{"formula": "Y on the Hf sublattice at the 180° domain boundary on (100) in polar orthorhombic HfO2 (Pca2_1, No. 29)", "case": "tetragonal order parameter of equal sign on both sides, polar layers in registry, charge q = -1, defect at (0.5, 0, 0.5) referred to the nonpolar parent cell, 51 Å² of wall per defect", "xc": "r2SCAN on r2SCAN+rVV10 geometries", "remark": "not checked against measurements; the fixed cell favours places midway through a step; uncorrected for its images' field, which can attract the wall", "Eb to the domain wall (positive if attractive) [eV]": 0.039}
{"formula": "Sc in place of Al paired with a vacancy of N at the 180° domain wall on (10-10) in wurtzite AlN", "case": "the zigzag inversion boundary IDB*, charge +1, defect at (0.333, 0.667, 0) and (0.333, 0.667, -0.5) of the non-polar parent's cell, one defect per 93 Å² of wall", "xc": "r2SCAN+rVV10", "remark": "not checked against measurements; uncorrected for its images' field, which can attract the wall", "Eb to the domain wall (positive if attractive) [eV]": 0.246, "magnitude of ΔE between the domains on either side of the wall [eV]": 0.225}
{"formula": "Hf-for-Nb substitution at a (11-20)-plane 180° domain wall in the R3c phase of LiNbO3", "case": "wall of Y type, charge -1, defect at (0.5, 0.5, 0.5) in the non-polar parent phase's rhombohedral cell, coverage of one defect per 82 Å² of wall", "xc": "r2SCAN on r2SCAN+rVV10 geometries", "remark": "not checked against measurements; uncorrected for its images' field, which can attract the wall", "Eb to the domain wall (positive if attractive) [eV]": 0.121, "magnitude of ΔE between the domains on either side of the wall [eV]": 0.001}
{"formula": "Y on the Hf sublattice at the 180° domain boundary on (010) in polar orthorhombic Hf0.5Zr0.5O2 (Pca2_1, No. 29)", "case": "tetragonal motif maintained, polar layers lined up, layer-by-layer cation alternation along the c axis, -1 charge state, defect at x = 0, y = 0, z = 0 of the nonpolar parent cell, 1 defect per 53 Å² of domain wall", "xc": "PBEsol on r2SCAN+rVV10 geometries", "remark": "not checked against measurements; the wall is held partway through a step, so it depends on the defects' spacing; uncorrected for its images' field, which can attract the wall", "Eb to the domain wall (positive if attractive) [eV]": 0.128}
{"formula": "Zn replacing Al at the 180° (21-30) DW in wurtzite-phase AlN", "case": "IDB* wall with one kink per 2.5 unit cells, moving by kink propagation, q = -1, wall area per defect 82 Å²", "xc": "LDA on r2SCAN+rVV10 geometries", "remark": "not checked against measurements; uncorrected for its images' field, which can attract the wall", "Eb to the domain wall (positive if attractive) [eV]": 0.040, "magnitude of ΔE between the domains on either side of the wall [eV]": 0.000}
{"formula": "vacancy on the O sublattice at the 180° ferroelectric domain wall on (100) in polar orthorhombic (Pca2₁) HfO2", "case": "with the tetragonal pattern reversed and the polar layers in register, charge 0, defect at (0.25, 0.75, 0.25) of the non-polar parent's cell, 3-fold O site, one defect per 51 Å² of wall", "xc": "PBEsol on r2SCAN+rVV10 geometries", "remark": "not checked against measurements; the wall slides freely from some places", "Eb to the domain wall (positive if attractive) [eV]": 0.326}
{"formula": "substitutional Sc on the Ti site at the 180° domain wall lying in the (100) plane of tetragonal PbTiO3", "case": "a and b fixed to the SrTiO3 lattice, q = -1, defect site (0.5, 0.5, 0.5) in the paraelectric reference cell, 65 Å² of wall per defect", "xc": "PBEsol on r2SCAN+rVV10 geometries", "remark": "not checked against measurements; uncorrected for its images' field, which can attract the wall", "Eb to the domain wall (positive if attractive) [eV]": 0.092, "magnitude of ΔE between the domains on either side of the wall [eV]": 0.001}
{"formula": "Be replacing Al at the 180° (10-10) DW in wurtzite-phase AlN", "case": "zigzag IDB* wall, defect charge q = -1, A_wall = 185 Å² per defect", "xc": "LDA on r2SCAN+rVV10 geometries", "remark": "not checked against measurements; uncorrected for its images' field, which can attract the wall", "Eb to the domain wall (positive if attractive) [eV]": 0.149, "magnitude of ΔE between the domains on either side of the wall [eV]": 0.000}
{"formula": "a vacancy of O at the 180° domain wall on (100) in polar orthorhombic (Pca21) ZrO2", "case": "with the tetragonal pattern kept and the polar layers in register, charge 0, defect at (0.25, 0.75, 0.25) of the non-polar parent's cell, 3-fold O site, one defect per 51 Å² of wall", "xc": "HSE06 on r2SCAN+rVV10 geometries", "remark": "not checked against measurements; the wall slides freely from some places; the fixed cell favours places midway through a step", "Eb to the domain wall (positive if attractive) [eV]": 0.128}
{"formula": "As replacing N at the 180° (21-30) DW in wurtzite-phase AlN", "case": "IDB* wall with one kink per 2.5 unit cells, moving by kink propagation, q = 0, wall area per defect 82 Å²", "xc": "HSE06 on r2SCAN+rVV10 geometries", "remark": "not checked against measurements; a deeper place may be missing", "Eb to the domain wall (positive if attractive) [eV]": 0.067}
{"formula": "La in place of Zr at the 180° domain wall on (100) in polar orthorhombic (Pca21) ZrO2", "case": "with the tetragonal pattern kept and the polar layers in register, charge -1, defect at (0, 0, 0) of the non-polar parent's cell, one defect per 51 Å² of wall", "xc": "r2SCAN+rVV10", "remark": "not checked against measurements; the wall slides freely from some places; the fixed cell favours places midway through a step; uncorrected for its images' field, which can attract the wall", "Eb to the domain wall (positive if attractive) [eV]": 0.154}
{"formula": "Sn replacing Al at the 180° (11-20) DW in wurtzite-phase AlN", "case": "armchair-type inversion boundary, defect charge +1, wall area per defect 107 Å²", "xc": "LDA on r2SCAN+rVV10 geometries", "remark": "not checked against measurements; uncorrected for its images' field, which can attract the wall", "Eb to the domain wall (positive if attractive) [eV]": -0.003, "magnitude of ΔE between the domains on either side of the wall [eV]": 0.000}